Simulation summary

Crystal, Space group, Case, Functional, Result
AlZn2PdPt2Ti3, Amm2, "neutral Pt vacancy defect (Vac_Pt), 27-atom supercell", BEEF-vdW, density of states within about 0.4 eV of the Fermi level 0.796 states/eV per atom
CdY2Ge2, P4/mbm, "Sn dopant on a Ge site (Sn_Ge), site fraction 1/12", optPBE-vdW, density of states within about 0.4 eV of the Fermi level 0.325 states/eV per atom
Pd3La2MgAs4, C222, -, PBEsol, density of states within about 0.4 eV of the Fermi level 0.340 states/eV per atom
PtPbAsO6, P312, -, PBEsol, density of states within about 0.4 eV of the Fermi level 0.397 states/eV per atom
Ti5C3P2, R-3m, "neutral H interstitial (H_i), 40-atom supercell", r²SCAN, density of states within about 0.4 eV of the Fermi level 0.357 states/eV per atom
Ba2Au4ZnGa3, C222, -, PBEsol, density of states within about 0.4 eV of the Fermi level 0.532 states/eV per atom
ScZrAuZn, P4mm, "Y substituting for Zr, 1 in 8", optPBE-vdW, density of states within about 0.4 eV of the Fermi level 0.873 states/eV per atom
K2AuBr4, P4/mmm, "neutral Au-on-Br antisite, 28-atom cell", LDA, density of states within about 0.4 eV of the Fermi level 0.198 states/eV per atom
V2W2S7Se, P1, "Cr dopant on a vanadium site (Cr_V) (site 1 of 2), site fraction 1/4", SOGGA11, density of states within about 0.4 eV of the Fermi level 0.396 states/eV per atom; spin polarisation near the Fermi level -15.57 %; net spin moment of the cell 0.737 μB; largest spin moment on one atom 1.071 μB
Al5Mo, P6322, "Mn dopant on a Mo site (Mn_Mo), Mn doping level: 25%", r²SCAN, density of states within about 0.4 eV of the Fermi level 0.218 states/eV per atom
HfScSb, P4/nmm, "Mg dopant on a Sc site (Mg_Sc), site fraction 1/8", vdW-DF2, density of states within about 0.4 eV of the Fermi level 0.793 states/eV per atom
rock-salt InP, -, "Ni dopant on an In site (Ni_In), site fraction 1/16", N12, density of states within about 0.4 eV of the Fermi level 0.422 states/eV per atom